With HSE06-D3(BJ)//r2SCAN+rVV10, we obtain for the etch step SF6(g) → 3 F (each on 1 Hf) + SF3 (near the surface, with no covalent bond to it), where the SF3 is held as a cation (SF6 breaking its S-F bond) on adsorbate-free m-HfO2(-111) (surface area of 1.31 nm² per cell) (remark: not checked against measurements; the path was followed in a higher electronic state) an E(product) − E(separated reactants) of -0.39 eV.

Calculations on the reaction CH3CH2OH* → CH3CH2O* + H* on Mo(110) precovered with 5.3 Br per nm² (1.12 nm² cell) with rev-vdW-DF2 (remark: not checked against measurements; the layer rearranges into a higher form than its reference, and a lower one may exist) yield a reaction energy for separately adsorbed reactants and products of -1.22 eV.

Calculations on the reaction Ir(cyclo[CCH2CH2CHCHCH2CH2CH])* → Ir* + cyclo[CCH2CH2CHCHCH2CH2CH]* on Ir(111) precovered with 3.9 C per nm² (in-plane cell area 1.03 nm²) with rev-vdW-DF2 (remark: this method puts whole depositions too far uphill; the layer rearranges into a higher form than its reference, and a lower one may exist; the search may have missed a lower arrangement of the layer) yield a reaction energy for separately adsorbed reactants and products of 1.53 eV.

Calculations on the reaction Pt(MeCp)(CH3)3* + O* → Pt(MeCp)(CH2)(CH3)2* + OH* on Pt(111) with r2SCAN+rVV10//rev-vdW-DF2 (remark: this method puts whole depositions too far uphill) yield a reaction energy for separately adsorbed reactants and products of -1.68 eV.

With RPBE//rev-vdW-DF2, we obtain for NH2_ad → NH_ad + H_ad on Al-terminated γ-TiAl (110) (remark: not checked against measurements) a reaction energy for separately adsorbed reactants and products of -0.31 eV.

Calculations on the reaction O-H* + Ru(acac)3 → O-Ru(acac)2* + Hacac (Ru(acac)3 = tris(acetylacetonato)ruthenium) at a full inhibitor layer of acetic acid (bound by AcOH + OH* → C2H3O2* + H2O; 3.4 per nm²) on amorphous SiO2 with 4.1 OH/nm² (A = 1.45 nm² per cell) with r2SCAN+rVV10 (remark: not checked against measurements; one patch of a glass that a learned potential made; the slab has a lower form) yield a ΔE_rxn (separated reactants → adsorbed products) of 0.62 eV and an energy of the separated products relative to the separated reactants of 0.97 eV.

Calculations on the reaction CHOH* → CH* + OH* on Ni/Si-terminated NiSi(010) (axes b < a < c) with optB88-vdW//rev-vdW-DF2 (remark: not checked against measurements) yield a reaction energy for separately adsorbed reactants and products of -1.38 eV.

With r2SCAN+rVV10//rev-vdW-DF2, we obtain for the reaction Rh(acac)(CO)2* → Rh(CO)2* + acac* on Si-terminated MnP-type RhSi(011) (axes b < a < c) (acac: acetylacetonate) (remark: this method puts whole depositions too far uphill) a reaction energy for separately adsorbed reactants and products of -0.94 eV.

Calculations on the H-transfer step from adsorbed CH3NCH2O to the Cu(111) surface, CH3NCH2O* → CH3NCHO* + H* with RPBE//rev-vdW-DF2 (remark: not checked against measurements) yield a reaction energy for separately adsorbed reactants and products of -0.98 eV.

With RPBE//rev-vdW-DF2, we obtain for the reaction SiClOH* → OH* + SiCl* on Si-terminated tetragonal WSi2(112) (remark: not checked against measurements) a reaction energy for separately adsorbed reactants and products of -0.27 eV.

With optB88-vdW//r2SCAN+rVV10, we obtain for the reaction BuCHCH2 → C6H11* + H* (by C-H scission; BuCHCH2 = 1-hexene) on bare Ru(0001) (1.01 nm² cell) (remark: not checked against measurements) a ΔE_rxn (separated reactants → adsorbed products) of -1.92 eV.

With RPBE//rev-vdW-DF2, we obtain for surface decomposition of SiClOH* to SiOH* + Cl* on the Si termination of tetragonal-phase MoSi2(112) (remark: not checked against measurements; the surface itself rearranges) a reaction energy for separately adsorbed reactants and products of -0.28 eV.

Calculations on the reaction TiCpCl3* + H* → TiCl3* + CpH* on Al-terminated Al3Ti(110) with RPBE//rev-vdW-DF2 (remark: this method puts whole depositions too far uphill) yield a reaction energy for separately adsorbed reactants and products of 0.13 eV.

Calculations on decomposition of adsorbed AlH(CH2CHCH2) to adsorbed AlH and adsorbed CH2CHCH2 on Al/Ni-terminated NiAl(110) with optB88-vdW//rev-vdW-DF2 (remark: this method puts whole depositions too far uphill) yield a reaction energy for separately adsorbed reactants and products of 0.36 eV.

With ωB97M-V//r2SCAN+rVV10, we obtain for the reaction N-H* + Ru(EtCp)(dmpd) → N-Ru(dmpd)* + EtCpH (Ru(EtCp)(dmpd) = (2,4-dimethylpentadienyl)(ethylcyclopentadienyl)ruthenium) on a-Si3N4 slab terminated by NH2 (4.3 nm⁻²) and NH (4.3 nm⁻²) (A = 1.16 nm² per cell) (remark: not checked against measurements; its edge-sharing tetrahedra may be unusually reactive; one patch of a glass that a learned potential made; the slab has a lower form) a ΔE_rxn (separated reactants → adsorbed products) of 0.84 eV, an energy of the separated products relative to the separated reactants of 1.67 eV and a desorption energy E_des of the gas-phase product of 0.84 eV.

With optB88-vdW//rev-vdW-DF2, we obtain for the reaction SiH3CH3* → SiH2CH3* + H* on Si-terminated C54-TiSi2(111) (remark: not checked against measurements) a reaction energy for separately adsorbed reactants and products of -0.31 eV.

Calculations on the reaction GeH4 → GeH3* + H* (dissociative adsorption) on bare W(110) (1.13 nm² cell) with r2SCAN+rVV10 (remark: not checked against measurements; other bonds change too) yield an energy of the product relative to the separated reactants of -4.78 eV.

With HSE06-D3(BJ)//r2SCAN+rVV10, we obtain for the etch step (*Si)SiF3 + F2(g) → *SiF + SiF4(g) (F2 breaking the last Si-Si back bond; once the site has reacted with 2 HF) on Si(111) with one H on each top Si atom (surface area of 1.15 nm² per cell) (remark: not checked against measurements) a net reaction energy including product desorption, relative to the separated reactants of -7.89 eV.

Calculations on the surface reaction PF_ad → F_ad + P_ad on the mixed Ru–Si termination of RuSi(110) (structure type CsCl) with optB88-vdW//rev-vdW-DF2 (remark: not checked against measurements) yield a reaction energy for separately adsorbed reactants and products of -0.65 eV.

With RPBE//rev-vdW-DF2, we obtain for the reaction HCN* → CH* + N* on Si-terminated TaSi2(10-12) (remark: not checked against measurements; the surface itself rearranges) a reaction energy for separately adsorbed reactants and products of -0.91 eV.

Calculations on the reaction Si-H* + Hf(NMe2)4 → Si-Hf(NMe2)3* + HNMe2 (Hf(NMe2)4 = tetrakis(dimethylamido)hafnium) on Si0.5Ge0.5(100)-(2×1), with one H on each dimer atom (1.22 nm² cell) with rev-vdW-DF2//r2SCAN+rVV10 (remark: not checked against measurements; one random arrangement of the alloy) yield a ΔE_rxn (separated reactants → adsorbed products) of -0.61 eV, an energy of the separated products relative to the separated reactants of -0.15 eV and a desorption energy E_des of the gas-phase product of 0.46 eV.

With r2SCAN+rVV10//rev-vdW-DF2, we obtain for the reaction AlClF* → AlF* + Cl* on Al/Rh-terminated RhAl(110) (remark: this method puts whole depositions too far uphill) a reaction energy for separately adsorbed reactants and products of -0.03 eV.

Calculations on the reaction Al(Cp)* → Al* + (Cp)* on Al/Sc-terminated Al3Sc(111) with optB88-vdW//rev-vdW-DF2 (remark: this method puts whole depositions too far uphill) yield a reaction energy for separately adsorbed reactants and products of -0.63 eV.

With optB88-vdW//r2SCAN+rVV10, we obtain for the reaction SiMe3(NMe2) → C5H14NSi* + H* (by C-H scission, on the surface's metal atoms; SiMe3(NMe2) = (dimethylamino)trimethylsilane) on clean TiN(100) surface (A = 1.16 nm² per cell) (remark: not checked against measurements) a ΔE_rxn (separated reactants → adsorbed products) of -0.81 eV.

Calculations on the loss of iodine from SiI2OCH(CH2N(CH3)2)(CH3)* to form SiIOCH(CH2N(CH3)2)(CH3)* and I* on the Si-terminated (111) facet of NiSi2 with optB88-vdW//rev-vdW-DF2 (remark: not checked against measurements) yield a reaction energy for separately adsorbed reactants and products of 0.05 eV.

With RPBE//rev-vdW-DF2, we obtain for the reaction C6H6* → CHCHCHCHCHCH* on Ni(111) (remark: not checked against measurements) a reaction energy for separately adsorbed reactants and products of 0.99 eV.

Calculations on the reaction Si-C + H2O → Si-OH + H-C of one molecule with one Si-C bond in hydrogenated a-SiC containing 42 atom % H (Si40C44H60 supercell) (one scissile bond of 1.9 Å picked for a low-energy TS, attacked Si centre bearing 4 C, departing C bearing 4 Si at 86°, 121° and 122° to the scissile bond) with r2SCAN+rVV10 (remark: this method missed its lab check on reaction energies; the glass is a bond-switching model) yield a Δ_rE relative to the infinitely separated molecule and glass, negative if exoergic of 0.72 eV.

Calculations on surface decomposition of AlClF2* to AlF2* + Cl* on the Al termination of Al3Ta(110) with optB88-vdW//rev-vdW-DF2 (remark: this method puts whole depositions too far uphill) yield a reaction energy for separately adsorbed reactants and products of 0.72 eV.

Calculations on the reaction Rh(CH2CHCH2)(CO)2* → Rh(CH2CHCH)(CO)2* + H* on Rh(211) with optB88-vdW//rev-vdW-DF2 (remark: this method puts whole depositions too far uphill) yield a reaction energy for separately adsorbed reactants and products of -0.10 eV.

With r2SCAN+rVV10, we obtain for the reaction Al-N + NH3 → Al-NH2 + H-N of one molecule with one Al-N bond in amorphous AlN (at one 1.86 Å bond picked for a low transition state, with the attacked Al bonded to 4 N, and the leaving N to 4 Al at angles of 86°, 107° and 162° to the bond) (remark: this method missed its lab check on reaction energies; a learned potential made the glass; other bonds change too; the search is unsure in glasses with a metal; the attacked bond doesn't fully break) a Δ_rE relative to the infinitely separated molecule and glass, negative if exoergic of -0.30 eV.

With HSE06-D3(BJ)//r2SCAN+rVV10, we obtain for the ligand transfer O* + SF4 → O-SF3* + F*, which hands F to a top Cu atom (originally bonded to 1 O) on clean Cu2O(111) surface (surface area of 1.24 nm² per cell) (remark: not checked against measurements; its electronic state is in doubt; other bonds change too) an E(product) − E(separated reactants) of -1.80 eV.

With rev-vdW-DF2 on r2SCAN+rVV10 geometries, we obtain for the reaction Si-N + H2O → Si-OH + H-N of one molecule with one Si-N bond in non-crystalline Si2N2O (for one 1.88 Å Si–N bond chosen for its low-energy transition state, attacked Si coordinated by 4 N, leaving N by 3 Si, Si–N–Si angles 89° and 156° to that bond) (remark: the same calculation in r2SCAN+rVV10 missed its lab check on reaction energies; a learned potential made the glass) a Δ_rE relative to the infinitely separated molecule and glass, negative if exoergic of -0.99 eV.